Compound	Case	Theory	Remark	Local s spin magnetization inside the PAW sphere [electrons]	p-orbital spin population in the atom's PAW sphere [electrons]	d-orbital spin population in the atom's PAW sphere [electrons]
a-InGaZnO$_4$	In atom (neighbours O at 2.09, 2.10, 2.11, 2.18 and 2.30 Å; nearest metal Ga at 2.99 Å; 5.13 Å from the defect) at an O vacancy (charge +1; the missing O was bonded to 1 In, 2 Ga and 1 Zn; nearest metals Ga at 2.0 Å, In at 2.4 Å, Ga at 2.5 Å, Ga at 2.8 Å and Zn at 2.9 Å)	r²SCAN	a learned potential made the glass; it may ionize in a larger cell; this form is never the stable one in HSE06	0.006	0.003	0.002